1. amorphous HfO2 with 6.7 OH per nm², reaction O-H* + HfCpCl3 → O-Hf(C5H5)Cl2* + HCl (HfCpCl3 = trichloro(cyclopentadienyl)hafnium) at a full inhibitor layer of butanethiol (bound by BuSH + OH* → C4H9S* + H2O; 3.3 per nm²), less one molecule per cell,, 1.19 nm² cell, gas at 10 Pa: transition-state theory on optB88-vdW//r2SCAN+rVV10 (remark: not checked against measurements; one patch of a glass that a learned potential made; with estimated vibrations) log10 of the site-normalised net rate (s⁻¹) at 150 °C, parallel reactions not considered 3.5, log10 of the site-normalised net rate (s⁻¹) at 250 °C, parallel reactions not considered 4.1, log10 of the site-normalised net rate (s⁻¹) at 350 °C, parallel reactions not considered 4.0
2. clean (0001) facet of Ru, H2 adsorbed on a full inhibitor layer of methanethiol (bound by MeSH → CH3S* + ½ H2; 6.3 per nm²), in-plane cell area 1.57 nm², pressure of the gas 10 Pa: transition-state theory on rev-vdW-DF2//r2SCAN+rVV10 (remark: r2SCAN+rVV10 missed its lab check on layers' densities and losses) log10 of the equilibrium fractional coverage by the intact molecule at 250 °C, ignoring reactions -9.1